Computed values

## SiO₂ (amorphous, 4.1 surface F per nm²), reaction MoOCl4 → MoOCl4* (with its Mo=O added across a bond of the surface's Si, which opens), 1.45 nm² cell
r2SCAN+rVV10 results
remark: not checked against measurements; one patch of a glass that a learned potential made; the slab has a lower form
E(adsorbed products) − E(separated reactants): -0.03 eV

## bare TiN(100), reaction [C5H7O2]* + Mo(CO)6 → [C5H7O2]Mo(CO)5* + CO at a full inhibitor layer of acetylacetone (enol) (bound by Hacac → C5H7O2* + ½ H2; 3.4 per nm²), 1.78 nm² cell
rev-vdW-DF2//r2SCAN+rVV10 results
remark: not checked against measurements; from a constrained structure, not a true saddle
transition-state energy relative to the separated reactants: 4.01 eV

## clean (111) facet of Cu, RuO4 adsorbed on a full inhibitor layer of butyl(dimethylamino)dimethylsilane (bound by SiMe2(nBu)(NMe2) → SiC8H20N* + ½ H2; 1.3 per nm²), less one molecule per cell,, 1.48 nm² cell
r2SCAN+rVV10 results
remark: a better pose may have been missed
shortest adsorbate–surface O–Cu distance (O of the adsorbate, Cu of the surface): 1.97 Å
height of the precursor's Ru relative to the undisturbed layer's topmost non-H atom: -2.2 Å
adsorbate net charge from Bader analysis: -2.07 e

## clean (111) facet of Pt, reaction Hf(MeCp)2Me(OMe) → C14H19HfO* + H* (by C-H scission; Hf(MeCp)2Me(OMe) = methoxo(methyl)bis(methylcyclopentadienyl)hafnium), 1.07 nm² cell, gas at 10 Pa
transition-state theory on r2SCAN+rVV10 results
remark: this method missed its lab check on sticking probabilities; assumes that the H is carried off; its electronic state is in doubt; with estimated vibrations
log10 of net reaction events per site per second at 150 °C, disregarding competing reactions: 4.0
log10 of net reaction events per site per second at 250 °C, disregarding competing reactions: 4.1
log10 of net reaction events per site per second at 350 °C, disregarding competing reactions: 4.0
log10 of net reaction events per site per second at 450 °C, disregarding competing reactions: 4.0

## clean (111) facet of Ir, reaction RuCp2 → C10H9Ru* + H* (by C-H scission; RuCp2 = bis(cyclopentadienyl)ruthenium), 1.02 nm² cell
r2SCAN+rVV10 results
remark: this method missed its lab check on barriers; a higher saddle may lie on the way; crowded by its periodic images; the adsorbed molecule has a nearly broken bond
energy barrier with respect to the adsorbed state: 1.34 eV

## clean (110) facet of W, reaction Hf(NMe2)4 → C8H23HfN4* + H* (by C-H scission; Hf(NMe2)4 = tetrakis(dimethylamido)hafnium) at a full inhibitor layer of phenol (bound by phenol → C6H5O* + ½ H2; 2.7 per nm²), less one molecule per cell,, 1.48 nm² cell, gas at 10 Pa
transition-state theory on optB88-vdW//r2SCAN+rVV10 results
remark: not checked against measurements; an unconfirmed saddle; assumes that the H is carried off; its electronic state is in doubt; with estimated vibrations
log10 of net reaction events per site per second at 150 °C, disregarding competing reactions: -0.3
log10 of net reaction events per site per second at 250 °C, disregarding competing reactions: -1.6
log10 of net reaction events per site per second at 350 °C, disregarding competing reactions: -2.4

## clean (110) facet of Mo, reaction MoO2Cl2 → MoO2Cl* + Cl* at a full inhibitor layer of (dimethylamino)dimethyl(octyl)silane (bound by SiMe2(nOct)(NMe2) → SiC12H28N* + ½ H2; 2.6 per nm²), 1.54 nm² cell, gas at 10 Pa
transition-state theory on optB88-vdW//r2SCAN+rVV10 results
remark: not checked against measurements; from a constrained structure, not a true saddle; other bonds change too; the adsorbed precursor is ionized, so this holds only at about one per cell; the inhibitors move aside, over an unknown barrier; the top may be a constrained point on the way into the layer; with estimated vibrations
log10 of net reaction events per site per second at 250 °C, disregarding competing reactions: -8.0
log10 of net reaction events per site per second at 400 °C, disregarding competing reactions: -5.9
log10 of net reaction events per site per second at 550 °C, disregarding competing reactions: -4.8

## Si₀.₅Ge₀.₅(100)(2×1) at 1 ML H coverage (one H on each dimer atom), reaction Si-H* + Hf(NMe2)4 → Si-NMe2* + HfH(NMe2)3 (Hf(NMe2)4 = tetrakis(dimethylamido)hafnium), 1.22 nm² cell, gas at 10 Pa
transition-state theory on optB88-vdW//r2SCAN+rVV10 results
remark: r2SCAN+rVV10 missed its lab check on sticking probabilities; an approximate top, which may be no true saddle; one random arrangement of the alloy; with estimated vibrations
log10 of net reaction events per site per second at 150 °C, disregarding competing reactions: -3.0
log10 of net reaction events per site per second at 250 °C, disregarding competing reactions: -3.2
log10 of net reaction events per site per second at 350 °C, disregarding competing reactions: -3.3
log10 of net reaction events per site per second at 450 °C, disregarding competing reactions: -3.3